First-principles data

Within r2SCAN, trigonal WTaC (space group P3m1, #156) is found to have an EFG tensor eigenvalue Vzz for Ta of -6.65 ×10²¹ V/m², a Ta quadrupolar asymmetry parameter ηQ of 0.00, an unsigned quadrupole coupling constant (QCC) of Ta of 510 MHz, a highest NQR transition frequency for Ta of 109 MHz, an EFG tensor eigenvalue Vzz for W of -17.2 ×10²¹ V/m² and a W quadrupolar asymmetry parameter ηQ of 0.00.
trigonal RhBaAsO₆ (space group P312, #149) was studied in r2SCAN, where its EFG tensor eigenvalue Vzz for As equals 1.65 ×10²¹ V/m², its As quadrupolar asymmetry parameter ηQ equals 0.13, its unsigned quadrupole coupling constant (QCC) of As equals 12.4 MHz, its highest NQR transition frequency for As equals 6.22 MHz, its EFG tensor eigenvalue Vzz for O equals 8.36 ×10²¹ V/m² and its O quadrupolar asymmetry parameter ηQ equals 0.99.
Within r2SCAN, Ru2TaGe (space group I4/mmm) is found to have an EFG tensor eigenvalue Vzz for Ru of 3.40 ×10²¹ V/m², a Ru quadrupolar asymmetry parameter ηQ of 0.00, an unsigned quadrupole coupling constant (QCC) of Ru of 37.8 MHz, a highest NQR transition frequency for Ru of 11.3 MHz, an EFG tensor eigenvalue Vzz for Ta of -6.02 ×10²¹ V/m² and a Ta quadrupolar asymmetry parameter ηQ of 0.00.
monoclinic SnNiSbO₆ (space group C2/c, #15) was studied in r²SCAN+U, where its EFG tensor eigenvalue Vzz for Sb equals -7.18 ×10²¹ V/m², its Sb quadrupolar asymmetry parameter ηQ equals 0.90, its unsigned quadrupole coupling constant (QCC) of Sb equals 94.3 MHz and its highest NQR transition frequency for Sb equals 25.4 MHz.